Simulation summary

When HfO<sub>2</sub>:(Al,W) in the polar Pca2₁ phase, on 6.25% and 3.12% of cation sites respectively (zero stress, single Hf<sub>29</sub>Al<sub>2</sub>WO<sub>64</sub> SQS, lowest-energy unconstrained switching path found, 32 f.u. reversed) is calculated with DFT (r2SCAN) (remark: not checked against measurements), the ΔE<sub>sw</sub> (switching barrier) is 33.2 meV per formula unit. We ran r2SCAN+rVV10//rev-vdW-DF2 on bond cleavage in TaH<sub>3</sub>* yielding TaH<sub>2</sub>* + H* on ε-TaN(10-11) terminated by N atoms (remark: this method puts whole depositions too far uphill) and found that its surface reaction energy ΔE, each adsorbate in its own cell is -0.23 eV.